Simulation summary

An O atom (neighbours Ga at 2.03 Å (which has 4 O), Zn at 2.04 Å (4 O), In at 2.09 Å (6 O), Zn at 2.11 Å (4 O); 3.61 Å from the defect) at interstitial H (charge -1; as H on metal; nearest metals Zn at 1.7 Å, In at 2.1 Å, Zn at 2.9 Å, Ga at 3.0 Å and In at 3.2 Å) in a-InGaZnO₄ was studied in r2SCAN (remark: not checked against measurements; a learned potential made the glass; usually not the lowest form at this charge; includes a lasting rearrangement of the glass; without the cell's charged background, about 0.2 eV higher per unit of positive charge; with the core hole its sign may differ), where its initial-state contribution to the O 1s binding energy shift from the average over O atoms in the defect-free film equals 0.85 eV and its O 1s binding energy shift in the initial-state approximation, relative to the same atom without the defect equals 0.21 eV. Sb replacing Ru at the coherent twin interface with (101̄2) twin plane in hexagonal Ru (space group P6₃/mmc, #194) was studied in r2SCAN (remark: not checked against measurements; the reference site may not be converged), where its E_seg at the tighter in-plane site of the fault, negative for binding equals -0.285 eV and its minimum segregation energy among sites near the fault, negative if attractive equals -0.397 eV. the O interstitial at the (5̄ 3̄ 4)/(3̄ 2 1) asymmetric GB (31°) of θ-CuAl₂ (MLFF-screened site, rank 2 out of 88 counting from the most stable, areal solute concentration 0.91 atoms/nm²) was studied in PBEsol + Landauer transport (remark: the same calculation in r2SCAN missed its lab check on pure metals' clean boundaries), where its additional specific resistance due to the solute equals 0.059 fΩ m², its resistance–area product (RA) equals 0.990 fΩ m², its average electron reflection coefficient, incident from the (5̄ 3̄ 4) grain equals 50.0 %, its average electron reflection coefficient, incident from the (3̄ 2 1) grain equals 48.4 % and its area-normalised Landauer conductance, G/A equals 0.4972 ×10¹⁵ S/m². the (213̄3) twin in WC-type MoP was studied in PBEsol (remark: not checked against measurements), where its grain boundary energy per unit area equals 1.544 J m-2. The reaction [C2H3O2]* + Ru(dmbd)(CO)3 → [C2H3O2]Ru(dmbd)(CO)2* + CO (Ru(dmbd)(CO)3 = tricarbonyl(2,3-dimethylbutadiene)ruthenium) at a full inhibitor layer of acetic acid (bound by AcOH + OH* → C2H3O2* + H2O; 3.4 per nm²) on amorphous SiO₂ with 4.1×10¹⁴ OH/cm² (in-plane cell area 1.45 nm², pressure of the gas 10 Pa) was studied in transition-state theory on rev-vdW-DF2//r2SCAN+rVV10 (remark: not checked against measurements; an unconfirmed saddle; one patch of a glass that a learned potential made; the slab has a lower form; with estimated vibrations), where its base-10 logarithm of the per-site net rate in s⁻¹ at 150 °C, assuming no competing reactions equals -13.3, its base-10 logarithm of the per-site net rate in s⁻¹ at 250 °C, assuming no competing reactions equals -10.8 and its base-10 logarithm of the per-site net rate in s⁻¹ at 350 °C, assuming no competing reactions equals -9.2. Rh_Si in Si (each chemical potential set to the energy per atom of the pure element) was studied in r2SCAN with HSE06 band edges (remark: not checked against measurements), where its defect formation energy at mid-gap equals 0.54 eV and its equilibrium charge state for a mid-gap Fermi level equals 1 e. Vacancy-mediated migration of Pt in cubic HfN (space group Fm3̄m, #225) (on the N sublattice, in a pair with one N vacancy) was studied in RPBE on r2SCAN geometries (remark: the same calculation in r2SCAN missed its lab check), where its extrinsic diffusion activation energy (fixed vacancy concentration) equals 3.05 eV. a shorted metal-ferroelectric-metal structure of Pca2_1 Hf₀.₅Zr₀.₅O₂(001) with Mo(110) as top and bottom electrodes (thickness 8 cation layers, ordered alloy, bcc-Mo strained to the film's in-plane lattice, single domain, abrupt interfaces, cubic fluorite as the polarization reference, top interface enriched by 1/6 O per outermost cation, polarization pointing up) was studied in PBEsol on r2SCAN+rVV10 geometries (remark: not checked against measurements; includes any change in the interface's reconstruction), where its O insertion energy at the stoichiometric interface (μO from O₂ at 0 K, no correction applied) equals -4.22 eV per O added. Within rev-vdW-DF2, the reaction SiO* → O* + Si* on Mo/Si-terminated tetragonal MoSi2(110) is found to have a transition-state O–Si bond length for the bond being broken of 2.34 Å, an imaginary frequency of the transition state (magnitude, rigid slab) of 142 cm-1, a net adsorbate charge at the transition state from Bader analysis of -1.12 e and a zero-point energy correction to the forward activation energy of -0.02 eV. Within transition-state theory with Eckart tunneling on ωB97M-V//ωB97X-D3(BJ), the gas-phase ligand exchange IrCp(CO)2 + AlCl3 → IrCl(CO)2 + AlCpCl2 (remark: not checked against measurements; in ωB97M-V at 300 °C it's limited by the products' separation, so only an upper bound; one step's saddle wasn't found in DFT; the pair may be trapped as a complex) is found to have a log10(k∞/k_coll) at 100 °C of -20.0, a log10(k∞/k_coll) at 200 °C of -15.4, a log10(k∞/k_coll) at 300 °C of -12.4 and a log10(k∞/k_coll) at 400 °C of -10.3. Within rev-vdW-DF2//r2SCAN+rVV10, the removal of one surface atom as InCl(g) on initially clean InP(110) after adsorption of 4.1 Cl atoms per nm² (simulation cell with a 1.47 nm² cross-section parallel to the surface) (remark: not checked against measurements; a rebuilt layer, which a real surface needn't reach; an upper bound) is found to have a minimum removal energy over the sites sampled, any ligands coming from the surface of 2.00 eV. An O atom (of a hydroxyl; neighbours In at 2.17 Å (which has 5 O), In at 2.20 Å (6 O), In at 2.31 Å (6 O); H at 0.971 Å; 0.97 Å from the defect) at interstitial H (charge -1; as a hydroxyl; nearest metals In at 2.5 Å, In at 2.6 Å, In at 2.8 Å, In at 2.8 Å and Zn at 3.4 Å) in amorphous In-Ga-Zn oxide (In:Ga:Zn = 10:1:1) was studied in HSE06 ΔSCF on r2SCAN geometries (remark: a learned potential made the glass; it may ionize in a larger cell; metals trap two of the electrons, and in HSE06 such forms are almost never as stable as charge +1; without the cell's charged background, about 0.2 eV higher per unit of positive charge), where its O 1s core-level binding energy shift relative to the O average in the defect-free film equals 2.02 eV. Within r2SCAN+rVV10, the band of the scissor of NH2 bonded to Si (mixed with the antisymmetric deformation of CH3 bonded to N; one mode per cell) at the reacting site after the step N-H* + SiMe2(NMe2)2 → N-SiMe(NMe2)2* + CH4 on β-Si₃N₄(0001) with 6.0 NH₂/nm² and 6.0 NH/nm² (cell covering 1.5 square nanometres) (remark: such values missed their lab check in r2SCAN+rVV10; the product may have lower forms) is found to have a vibrational frequency in the harmonic approximation of 1539 cm-1 and a harmonic frequency with H replaced by D of 1151 cm-1. P_Ni in cubic NiAl (space group Pm3̄m, #221) was studied in RPBE + defect scattering theory (remark: not checked against measurements), where its residual resistivity per atomic percent in the dilute limit equals 8.37 μΩ cm per at.%. dissociative electron attachment to gas-phase AsClBr yielding AsBr⁻ + Cl was studied in ωB97M-V//ωB97X-D3(BJ) (remark: not checked against measurements), where its reaction threshold energy from thermochemistry at 0 K equals 1.74 eV. orthorhombic TaRh₂ (space group Pnma, #62) (r2SCAN-relaxed structure, b < a < c) was studied in LAK + Boltzmann transport with a constant relaxation time (remark: the same calculation in r2SCAN missed its lab check on Hall coefficients for a constant mean free path), where its normal Hall coefficient at 295 K (low field along a, negative for n-type conduction) equals 5.85 ×10⁻¹⁰ m³/C, its ordinary low-field Hall coefficient RH for B ∥ b at 295 K (negative for electrons) equals 12.2 ×10⁻¹⁰ m³/C, its ordinary Hall resistivity per unit field ρH/B at 295 K for weak B along c (negative for electron-like conduction) equals 21.7 ×10⁻¹⁰ m³/C and its orientation-averaged normal Hall coefficient at 295 K (low field, negative for n-type conduction) equals 13.3 ×10⁻¹⁰ m³/C. Within PBEsol, perovskite SrHfO₃ with 2 Y substituting for Hf and 1 O vacancy per 8 formula units (stress-free Pm cell, most stable ordering found, pseudocubic frame with a ≤ b ≤ c, single-domain state at 0 K, strain held fixed) (remark: not checked against measurements) is found to have a ΔD/(ε0 ΔE) along a between E = ±1 MV/cm of 35.5, a dielectric polarisation induced along a by a 1 MV cm⁻¹ field of 3.05 μC/cm² and a stored energy density at 1 MV/cm along a of 1.53 J/cm³. Within r2SCAN, an In atom (with a share of the trapped electrons; neighbours O at 2.08, 2.11 and 2.14 Å; nearest metal In at 2.76 Å; 1.56 Å from the defect) at an O vacancy holding one H (charge -1; as H on metal; the missing O was bonded to 2 In and 1 Zn; nearest metals In at 1.6 Å, In at 2.1 Å, In at 2.2 Å, Zn at 2.6 Å and Zn at 3.1 Å) in amorphous In-Ga-Zn-O (In:Ga:Zn = 3:1:1) (remark: a learned potential made the glass; it may ionize in a larger cell; metals trap two of the electrons, and in HSE06 such forms are almost never as stable as charge +1) is found to have a gain ΔNs in sphere-integrated s-state occupation, referenced to the same atom in the defect-free system of 0.16. Zr on Hf's site next to interstitial O in monoclinic HfO2 (space group P21/c) (charge 0, on the O site with 3 Hf at 2.04 to 2.14 Å) was studied in r2SCAN, where its Bader atomic charge at a single O site (distance to defect centre: 1.1 Å) equals -0.71 e, its Bader atomic charge at a single O site (distance to defect centre: 1.6 Å) equals -0.71 e, its Bader atomic charge at a single O site (distance to defect centre: 2.0 Å) equals -1.28 e, its Bader atomic charge at a single O site (distance to defect centre: 2.2 Å) equals -1.29 e, its Bader atomic charge at a single O site (distance to defect centre: 2.4 Å) equals -1.36 e and its Bader atomic charge at a single Hf site (distance to defect centre: 2.7 Å) equals 2.65 e. Within HSE06, amorphous indium gallium zinc oxide (In:Ga:Zn = 3:1:2 in atomic ratio) with interstitial fluorine (site occupied as fluoride at defect charge -1, F bound 1.94 Å from Zn and 2.18 Å from In, electron chemical potential at the CBM, ½F₂ reference state) (remark: a learned potential made the glass; not checked against measurements; one site in one model) is found to have an energy of formation for charge state -1 of -2.86 eV. gaseous Cl2 (name: chlorine) was studied in CCSD(T)//ωB97X-D3(BJ) (remark: not checked against measurements), where its electron affinity at the fixed neutral geometry equals 0.65 eV and its anion VDE equals 3.91 eV. Within LAK, tetragonal CaAu₄Cd₂ (space group I4/mmm, #139) (DFT-r2SCAN optimised crystal structure) is found to have a specific Sharvin conductance, (001) plane of 0.445 ×10¹⁵ S/m², a specific Sharvin conductance, (100) plane of 0.485 ×10¹⁵ S/m², a specific Sharvin conductance, (110) plane of 0.473 ×10¹⁵ S/m², a specific Sharvin conductance, (101) plane of 0.457 ×10¹⁵ S/m² and a specific Sharvin conductance, (111) plane of 0.464 ×10¹⁵ S/m². O vacancy in the vicinity of the a-InGaZnO₄/a-HfO₂ interface (2.6 Å into the amorphous InGaZnO4 from interface 2, total charge 0, reaction: the O vacancy + H2 → 2 H on its cations) was studied in RPBE + transition-state theory with a kT/h prefactor (remark: one path at one site in one model; not checked against measurements), where its log10 of the ZPE-corrected forward rate constant in s⁻¹ at 125 °C equals 7.1, its log10 of the ZPE-corrected forward rate constant in s⁻¹ at 400 °C equals 9.7, its log10 of the ZPE-corrected reverse rate constant in s⁻¹ at 125 °C equals 4.2 and its log10 of the ZPE-corrected reverse rate constant in s⁻¹ at 400 °C equals 8.0. Within B2GP-PLYP-D3(BJ)//ωB97X-D3(BJ), the gas-phase dissociative ionization e⁻ + SiMe2(iPr) → SiMe2⁺ + iPr + 2 e⁻ (remark: not checked against measurements) is found to have a reaction threshold energy from thermochemistry at 0 K of 10.01 eV.